First-principles data

formula; symmetry; functional; V/N [Å^3/atom]
GaAl3NPAs2; Cm; PET-MAD-S 1.6 (machine-learned potential); 18.5
Zn3Cu2Ni; P4/mmm; r2SCAN; 12.2